DFT results

amorphous In-Ga oxide (In:Ga = 1:5), Ga atom (bonded to 4 O; 3.61 Å from the defect) at an O vacancy with one H 2.2 Å away (charge -1; as H on metal; the missing O was bonded to 3 Ga; the metals nearest to the vacant site are Ga at 1.5 Å, Ga at 1.6 Å, Ga at 2.2 Å, In at 3.2 Å and Ga at 3.4 Å) by r²SCAN (remark: such values missed their lab check; a learned potential made the glass; metals trap two of the electrons, and in HSE06 such forms are almost never as stable as charge +1) -> nuclear quadrupole coupling constant C_Q of ⁷¹Ga 23.3 MHz, asymmetry parameter of the nuclear quadrupole interaction 0.70
amorphous GaZnO_x (Ga/Zn = 5/1), Ga atom (bonded to 4 O; 3.94 Å from the defect) at interstitial H (charge -1; as H on metal; nearest metals Zn at 1.7 Å, Ga at 1.7 Å, Zn at 2.5 Å, Ga at 2.9 Å and Ga at 3.1 Å) by HSE06 on r²SCAN geometries (remark: such values missed their lab check; a learned potential made the glass; usually not the lowest form at this charge) -> nuclear quadrupole coupling constant C_Q of ⁷¹Ga -17.8 MHz
amorphous Ga-Zn oxide (Ga:Zn = 1:2), Ga atom (bonded to 4 O; 3.57 Å from the defect) at an O vacancy with one H 4.0 Å away (charge -1; as H on metal; the missing O was bonded to 1 Ga and 2 Zn; the metals nearest to the vacant site are Zn at 1.4 Å, Zn at 1.7 Å, Ga at 2.1 Å, Ga at 3.1 Å and Zn at 3.2 Å) by LAK on r²SCAN geometries (remark: such values missed their lab check; a learned potential made the glass; metals trap two of the electrons, and in HSE06 such forms are almost never as stable as charge +1) -> nuclear quadrupole coupling constant C_Q of ⁷¹Ga 10.7 MHz
amorphous In-Ga-Zn oxide (In:Ga:Zn = 1:1:4), Ga atom (bonded to 4 O at 1.81 to 1.87 Å), defect-free, quenched sample 6 by r²SCAN with semicore states (remark: such values missed their lab check; a learned potential made the glass) -> nuclear quadrupole coupling constant C_Q of ⁷¹Ga 13.0 MHz
a-In–Ga–Zn–O with cation ratio In:Ga:Zn = 3:1:1, Ga atom (bonded to 5 O; to 4 O without the defect; 3.76 Å from the defect) at interstitial H (charge -1; as a hydroxyl; nearest metals In at 2.3 Å, Zn at 2.3 Å, Zn at 2.6 Å, In at 2.7 Å and In at 2.8 Å) by HSE06 on r²SCAN geometries (remark: such values missed their lab check; a learned potential made the glass; it may ionize in a larger cell; metals trap two of the electrons, and in HSE06 such forms are almost never as stable as charge +1) -> nuclear quadrupole coupling constant C_Q of ⁷¹Ga -24.0 MHz
a-In–Ga–Zn–O with cation ratio In:Ga:Zn = 1:3:6, Ga atom (bonded to 3 O and 1 H; to 4 O without the defect; 1.69 Å from the defect) at an O vacancy holding one H (charge +1; as H on metal; the missing O was bonded to 2 Ga and 1 Zn; nearest metals Ga at 1.8 Å, Ga at 1.8 Å, Zn at 2.6 Å, Zn at 3.2 Å and Ga at 3.4 Å) by LAK on r²SCAN geometries (remark: such values missed their lab check; a learned potential made the glass) -> nuclear quadrupole coupling constant C_Q of ⁷¹Ga 18.0 MHz
amorphous GaZnO_x (Ga/Zn = 1/1), Ga atom (bonded to 4 O; 3.80 Å from the defect) at interstitial H (charge -1; as H on metal; nearest metals Zn at 1.6 Å, Zn at 2.0 Å, Zn at 3.2 Å, Ga at 3.2 Å and Zn at 3.5 Å) by r²SCAN (remark: such values missed their lab check; a learned potential made the glass; usually not the lowest form at this charge) -> nuclear quadrupole coupling constant C_Q of ⁷¹Ga -11.4 MHz, asymmetry parameter of the nuclear quadrupole interaction 0.65
am-Ga2O3, Ga atom (bonded to 4 O; 3.71 Å from the defect) at an O vacancy holding one H (charge +1; as H on metal; the missing O was bonded to 3 Ga; nearest metals Ga at 1.9 Å, Ga at 2.1 Å, Ga at 2.1 Å, Ga at 3.0 Å and Ga at 3.2 Å) by r²SCAN (remark: such values missed their lab check; a learned potential made the glass; the sign means little, as η is near 1) -> nuclear quadrupole coupling constant C_Q of ⁷¹Ga 21.6 MHz, asymmetry parameter of the nuclear quadrupole interaction 0.99
amorphous GaZnO_x (Ga/Zn = 2/1), Ga atom (bonded to 4 O; 3.95 Å from the defect) at interstitial H (charge -1; as H on metal; nearest metals Ga at 1.7 Å, Ga at 1.8 Å, Zn at 2.7 Å, Zn at 3.0 Å and Ga at 3.1 Å) by LAK on r²SCAN geometries (remark: such values missed their lab check; a learned potential made the glass; usually not the lowest form at this charge) -> nuclear quadrupole coupling constant C_Q of ⁷¹Ga -25.8 MHz
amorphous InGaO_x (In/Ga = 1/2), Ga atom (bonded to 5 O; to 6 O without the defect; 1.83 Å from the defect) at an O vacancy (charge +2; the missing O was bonded to 3 Ga; nearest metals Ga at 1.8 Å, Ga at 2.1 Å, Ga at 2.8 Å, In at 3.1 Å and Ga at 3.5 Å) by HSE06 on r²SCAN geometries (remark: such values missed their lab check; a learned potential made the glass) -> nuclear quadrupole coupling constant C_Q of ⁷¹Ga -16.9 MHz
amorphous In-Ga-Zn oxide (In:Ga:Zn = 5:1:3), Ga atom (bonded to 4 O; to 5 O without the defect; 3.56 Å from the defect) at an O vacancy holding one H (charge -1; as H on metal; the missing O was bonded to 2 In and 2 Zn; nearest metals In at 1.7 Å, In at 2.0 Å, Zn at 2.3 Å, Zn at 2.9 Å and Ga at 3.6 Å) by HSE06 on r²SCAN geometries (remark: such values missed their lab check; a learned potential made the glass; it may ionize in a larger cell; metals trap two of the electrons, and in HSE06 such forms are almost never as stable as charge +1) -> nuclear quadrupole coupling constant C_Q of ⁷¹Ga 9.4 MHz
a-InGaZnO4 at a low density of 4.75 g/cm³, Ga atom (bonded to 4 O; 3.68 Å from the defect) at an O vacancy holding one H (charge -1; as H on metal; the missing O was bonded to 2 In, 1 Ga and 1 Zn; nearest metals In at 1.7 Å, Ga at 2.0 Å, In at 2.4 Å, Zn at 2.7 Å and Zn at 3.4 Å) by r²SCAN (remark: such values missed their lab check; a learned potential made the glass; it may ionize in a larger cell; metals trap two of the electrons, and in HSE06 such forms are almost never as stable as charge +1) -> nuclear quadrupole coupling constant C_Q of ⁷¹Ga 21.8 MHz, asymmetry parameter of the nuclear quadrupole interaction 0.39